Simulation summary

theta-aluminium oxide, point defect V_O, energetically preferred configuration in each charge state; DD-r2SCAN (remark: the supercell may bias an open shell's anisotropy; not checked against measurements); lowest principal value of the elastic dipole (positive if it expands the crystal) (charge -1, Fermi level at the valence band top) -3.3 eV; middle principal value of the elastic dipole (positive if it expands the crystal) (charge -1, Fermi level at the valence band top) 1.3 eV; highest principal value of the elastic dipole (positive if it expands the crystal) (charge -1, Fermi level at the valence band top) 5.7 eV
β-silicon nitride, point defect Irᵢ, energetically preferred configuration in each charge state; DD-r2SCAN (remark: the supercell may bias an open shell's anisotropy; not checked against measurements); lowest principal value of the elastic dipole (positive if it expands the crystal) (charge +1, Fermi level at the valence band top) 5.6 eV; middle principal value of the elastic dipole (positive if it expands the crystal) (charge +1, Fermi level at the valence band top) 5.6 eV; highest principal value of the elastic dipole (positive if it expands the crystal) (charge +1, Fermi level at the valence band top) 5.8 eV
bixbyite indium sesquioxide [Ia3̄], point defect Naᵢ, most stable configuration on the diffusion path; r2SCAN (remark: a rival form or path lies close; not checked against measurements); lowest principal value of the elastic dipole (positive if it expands the crystal) (charge +1, Fermi level at the valence band top) 8.4 eV; middle principal value of the elastic dipole (positive if it expands the crystal) (charge +1, Fermi level at the valence band top) 8.4 eV; highest principal value of the elastic dipole (positive if it expands the crystal) (charge +1, Fermi level at the valence band top) 8.7 eV
alpha-quartz silicon dioxide [P3₂21], point defect Sc_Si, energetically preferred configuration in each charge state; HSEsol (remark: not checked against measurements); lowest principal value of the elastic dipole (positive if it expands the crystal) (charge -1, Fermi level at the valence band top) 0.5 eV; middle principal value of the elastic dipole (positive if it expands the crystal) (charge -1, Fermi level at the valence band top) 3.7 eV; highest principal value of the elastic dipole (positive if it expands the crystal) (charge -1, Fermi level at the valence band top) 9.5 eV
monoclinic zirconium oxide, point defect Nb_Zr, energetically preferred configuration in each charge state; HSE06 (remark: the supercell may bias an open shell's anisotropy; not checked against measurements); lowest principal value of the elastic dipole (positive if it expands the crystal) (charge -1, Fermi level at the valence band top) -2.2 eV; middle principal value of the elastic dipole (positive if it expands the crystal) (charge -1, Fermi level at the valence band top) 0.0 eV; highest principal value of the elastic dipole (positive if it expands the crystal) (charge -1, Fermi level at the valence band top) 4.2 eV
C54 titanium disilicide [Fddd], point defect Ge_Si; r2SCAN (remark: not checked against measurements); lowest principal value of the elastic dipole (positive if it expands the crystal) 2.4 eV; middle principal value of the elastic dipole (positive if it expands the crystal) 2.4 eV; highest principal value of the elastic dipole (positive if it expands the crystal) 2.7 eV
gallium(III) nitride (GaN), (Hᵢ + P_N) complex, energetically preferred configuration in each charge state; HSE06 (remark: not checked against measurements); lowest principal value of the elastic dipole (positive if it expands the crystal) (charge -1, Fermi level at the valence band top) 20.6 eV; middle principal value of the elastic dipole (positive if it expands the crystal) (charge -1, Fermi level at the valence band top) 20.8 eV; highest principal value of the elastic dipole (positive if it expands the crystal) (charge -1, Fermi level at the valence band top) 26.8 eV
monoclinic HfO2 [P21/c], C on O's site next to a vacancy of O, in its lowest form at each charge; r2SCAN (remark: not checked against measurements); lowest principal value of the elastic dipole (positive if it expands the crystal) (charge -2, Fermi level at the valence band top) 1.8 eV; middle principal value of the elastic dipole (positive if it expands the crystal) (charge -2, Fermi level at the valence band top) 6.0 eV; highest principal value of the elastic dipole (positive if it expands the crystal) (charge -2, Fermi level at the valence band top) 14.7 eV